{"compound": "PCl3 adsorbed on bare monoclinic HfO2(-111)", "system": "coverage 0.76 per nm², intact", "method": "r2SCAN+rVV10", "remark": "at best metastable, as a reacted form is lower in r2SCAN+rVV10", "slab deformation energy [eV]": 1.19, "adsorbate deformation energy [eV]": 1.30, "interaction energy between the deformed adsorbate and the deformed surface [eV]": -3.61, "nonlocal vdW term of the adsorption energy [eV]": -0.43, "change in zero-point energy upon adsorption [eV]": 0.02, "maximum adsorbate vibrational wavenumber (harmonic approximation) [cm-1]": 650}
{"compound": "fivefold site on the (100) surface of ScF3", "system": "ligand transfer F* + AlCl(CH3)2 → CH3* + AlFCl(CH3), which hands CH3 to a top Sc atom (originally bonded to 5 F; already with 1 CH3 in place of as many F), 1.62 nm² slab cell", "method": "HSE06-D3(BJ)//r2SCAN+rVV10", "remark": "not checked against measurements; other bonds change too", "ΔE_rxn (separated reactants → adsorbed products, before desorption) [eV]": -0.47}
{"compound": "SiH4(ads) → SiH3(ads) + H(ads) on Si-terminated RhSi(011), MnP structure with axes b < a < c, at an Cl precoverage of 8.8 nm⁻²", "system": "slab cell with a surface area of 1.58 nm²", "method": "r2SCAN+rVV10//rev-vdW-DF2", "remark": "the same calculation in rev-vdW-DF2 missed its lab check on clean surfaces' barriers; the saddle is mainly another motion than the bond's breaking; it binds differently on the clean surface", "coverage-induced shift of the transition-state energy from its clean-surface value, both relative to the gas phase [eV]": 0.44}
{"compound": "amorphous phase of In-Ga-Zn-O with 2:3:1 cation stoichiometry", "system": "Ga atom (bonded to 5 O; 3.95 Å from the defect) at an O vacancy (charge +2; the missing O was bonded to 1 In, 1 Ga and 1 Zn; nearest metals Zn at 2.3 Å, In at 2.4 Å, Ga at 2.6 Å, In at 3.0 Å and In at 3.2 Å)", "method": "HSE06 on r2SCAN geometries", "remark": "such values missed their lab check; a learned potential made the glass; includes a lasting rearrangement of the glass", "⁷¹Ga quadrupole coupling constant (C_Q) [MHz]": -27.0}
{"compound": "gas-phase oxidative addition of SiH2Cl2 to Mo(C6H6)(CO)2 to form Mo(SiH2Cl)(C6H6)Cl(CO)2", "method": "ωB97X-D3(BJ)", "remark": "the path may end in a higher isomer of the product", "d(Si–Cl) of the broken bond in the product [Å]": 4.62, "residual Si···Cl Mayer bond order in the product after cleavage of that bond": 0.00, "r_Mo–Si (new bond, product geometry) [Å]": 2.51, "Mayer bond index for the Mo-Si bond formed in the product": 0.86, "r_Mo–Cl (new bond, product geometry) [Å]": 2.47, "Mayer bond index for the Mo-Cl bond formed in the product": 0.96}
{"compound": "beta-Ga2O3", "system": "Se dopant on an O site (Se(O)), charge +2, on the O site with 3 Ga at 1.84 to 1.94 Å, atom: O with 1 Se at 1.86 Å and 2 Ga at 1.94 to 2.13 Å, 1.9 Å from the defect", "method": "r2SCAN ΔSCF", "remark": "such values missed their lab check", "O 1s XPS chemical shift vs. the equivalent site in the defect-free crystal [eV]": 2.04, "O 1s BE shift referenced to the mean over O sites in the pristine host [eV]": 1.81, "initial-state component of the oxygen 1s XPS chemical shift, referenced to the same crystallographic site in the defect-free host [eV]": 2.55, "final-state contribution to the O 1s core-level shift relative to the same site in the perfect crystal [eV]": -0.51}
{"compound": "h-BN-like bulk AlN (layers kept flat) with 2.08% cation-site Ti and 2.08% anion-site C substitution", "system": "0 GPa, Al47TiCN47 quasirandom supercell, single configuration", "method": "DFT-PBEsol", "remark": "not checked against measurements", "unit-cell edge length a [Å]": 3.307, "cell length c [Å]": 4.152}
{"compound": "interstitial O in amorphous In-Ga-Zn oxide (In:Ga:Zn = 4:2:3)", "system": "at a site where it rests at charge 0 as a peroxide ion, with O bonded to In at 2.12 Å, In at 2.20 Å, In at 2.55 Å, and O bonded to Zn at 1.94 Å, In at 2.18 Å, Ga at 2.23 Å, Fermi level at the conduction band minimum, against ½O2", "method": "DFT-HSE06", "remark": "a learned potential made the glass; not checked against measurements, and a related check on crystals missed; a single hole may be bound too weakly; one site in one model; includes a lasting rearrangement of the glass", "energy required to form the defect in charge state -1 [eV]": 0.38}